With PBE+D3(BJ), we obtain for AgH<sub>4</sub>SbO<sub>4</sub> in P2/m a theoretical direct gap E<sub>g</sub>,dir of 1.169 eV.